Simulation summary

crystal, space group, case, functional, energy relative to the unstrained structure [meV atom⁻¹], mean in-plane stress σ_∥ (positive = tensile) [GPa]
intermetallic RuAl2, No. 139, "(100) biaxial strain, ε = +0.75%", AM05, 1.555, 2.449